DFT results

Crystal & Symmetry & Case & Functional & Remark & Result \\
\hline
silicon-I & - & Li_i defect & r2SCAN with HSE06 band edges & a lower state may be missing & max. stable charge state q 1 e; lowest stable defect charge state 0.00 e \\
anatase TiO2 & I41/amd & Au on Ti's site & DD-RSH-CAM & a further charge may be stable & max. stable charge state q 1 e; lowest stable defect charge state -3 e \\
alpha-SnO & P4/nmm & interstitial B & hybrid DFT (HSE06) & a lower state may be missing; this method missed its lab check & max. stable charge state q 1 e; lowest stable defect charge state 0.00 e \\
B-tantala & - & Al_Ta defect & hybrid DFT (HSE06) & a further charge may be stable & max. stable charge state q 0.00 e; lowest stable defect charge state -2 e \\
zinc-blende GeSi & - & Mg_i defect & r2SCAN with HSE06 band edges & a lower state may be missing; a further charge may be stable & max. stable charge state q 2 e; lowest stable defect charge state 1 e \\
h-boron nitride & P63/mmc & Mg_i defect & r2SCAN+rVV10 with HSE06 band edges & a lower state may be missing; the carriers may be the host's own; a further charge may be stable & max. stable charge state q 2 e; lowest stable defect charge state 1 e \\
ScAl7N8 & Cm & Y_Sc defect, alloy with ordered site occupancies & hybrid DFT (HSE06) & - & max. stable charge state q 1 e; lowest stable defect charge state 0.00 e \\
zinc-blende InAs & F-43m & interstitial Mo & hybrid DFT (HSE06) & a lower state may be missing; a charge may not be stable; a further charge may be stable; this method missed its lab check & max. stable charge state q 3 e \\